{"formula": "Pb7Bi2", "sg": "P-31m", "case": "(0001) in-plane biaxial strain of -2.4%", "xc": "r2SCAN", "remark": "doubtful: the k-mesh, or the interpolation on it, may be too coarse", "density of states within about 0.2 eV of the Fermi level [states/eV per atom]": 0.630, "energy relative to the unstrained cell [meV/atom]": 8.665, "mean in-plane stress, positive in tension [GPa]": -1.726}
{"formula": "BaIrPb", "sg": "P4/nmm", "case": "8 GPa", "xc": "PBEsol", "density of states within about 0.2 eV of the Fermi level [states/eV per atom]": 0.672}
{"formula": "Ti2InN", "sg": "P63/mmc", "case": "+3% biaxial strain in the (0001) plane, other dimensions held", "xc": "TPSS", "density of states within about 0.2 eV of the Fermi level [states/eV per atom]": 0.622}
{"formula": "HfTiAs", "sg": "P-62m", "xc": "r2SCAN", "density of states within about 0.2 eV of the Fermi level [states/eV per atom]": 0.945}
{"formula": "Hf3Ru4Zn", "sg": "R-3m", "xc": "OFR2", "density of states within about 0.2 eV of the Fermi level [states/eV per atom]": 0.507}
{"formula": "LuZnGe", "sg": "P6_3/mmc", "xc": "r2SCAN", "remark": "doubtful: it relaxed to a cell whose proportions differ from the given one's by over 8%", "density of states within about 0.2 eV of the Fermi level [states/eV per atom]": 0.410}
{"formula": "RbGeTe2", "sg": "I4/mcm", "case": "cell parameters taken from RbSnTe2", "xc": "LAK", "density of states within about 0.2 eV of the Fermi level [states/eV per atom]": 0.403}
{"formula": "1T-TaS2", "sg": "P-3m1", "case": "-2.25% uniaxial strain along [11-20], other dimensions held", "xc": "HSE06+D3(BJ)", "density of states within about 0.2 eV of the Fermi level [states/eV per atom]": 0.372, "mean Fermi velocity [10⁵ m/s]": 6.940}